First-principles data

| formula | symmetry | functional | B0 [GPa] |
|---|---|---|---|
| Y4Pd2InGe4 | C2/m | r²SCAN | 95 |
| monoclinic AgI2 | C2/m, #12 | r2SCAN+rVV10 | 22 |
| hexagonal AlZr4N3 | P63/mmc, #194 | r²SCAN | 190 |
| monoclinic lanthanum diselenide | P21/c, #14 | r²SCAN | 65 |
| SnSb2Te3 | P3m1 | r2SCAN+rVV10 | 37 |
| triclinic Ag3Au2 | P-1, #2 | r²SCAN | 122 |
| orthorhombic MgSiAsP | I212121, #24 | r²SCAN | 72 |
| rhombohedral Rh4GaGe3 | R3, #146 | r2SCAN+rVV10 | 162 |
| V6C2N | P-31m | r²SCAN | 273 |
| Ho3Tl4 | R-3 | r²SCAN | 62 |
| rhombohedral Ba8HgN4 | R-3m, #166 | r2SCAN+rVV10 | 25 |
| lammerite (Cu3(AsO4)2) | P21/c | r2SCAN+U | 113 |